At the r2SCAN meta-GGA level, a Zn atom (neighbours O at 1.98, 1.98, 2.01 and 2.09 Å; nearest metal Zn at 2.80 Å; 4.44 Å from the defect) at interstitial H (charge 0; as H on metal; nearest metals Zn at 1.7 Å, In at 2.2 Å, Zn at 2.5 Å, Ga at 2.8 Å and In at 3.1 Å) in amorphous InGaZnO4 with a low mass density of 5.24 g cm⁻³ (remark: a learned potential made the glass; the structure isn't a minimum in HSE06; the isotropic part lacks core polarization; this form is never the stable one in HSE06) shows an A_iso(⁶⁷Zn) of -3.7 MHz, a ⁶⁷Zn hyperfine coupling Axx (smallest-magnitude principal value) of -0.6 MHz, a principal ⁶⁷Zn HFCC (middle in magnitude) of -4.9 MHz and a principal value of A(⁶⁷Zn) with the largest magnitude of -5.7 MHz.

At the HSE06 on r2SCAN geometries level, a Zn atom (neighbours O at 1.89, 1.91, 1.99 and 2.05 Å; nearest metal Zn at 2.85 Å; 6.27 Å from the defect) at an O vacancy holding one H (charge 0; as H on metal; the missing O was bonded to 1 Ga and 3 Zn; nearest metals Ga at 1.7 Å, Zn at 2.2 Å, Zn at 2.3 Å, Zn at 2.7 Å and Zn at 3.3 Å) in amorphous oxide of Ga and Zn in the atomic ratio 1:5 (remark: not checked against measurements; a learned potential made the glass; it may ionize in a larger cell; the isotropic part lacks core polarization; this form is never the stable one in HSE06) shows an A_iso(⁶⁷Zn) of 12.7 MHz, a ⁶⁷Zn hyperfine coupling Axx (smallest-magnitude principal value) of 11.8 MHz, a principal ⁶⁷Zn HFCC (middle in magnitude) of 12.1 MHz and a principal value of A(⁶⁷Zn) with the largest magnitude of 14.1 MHz.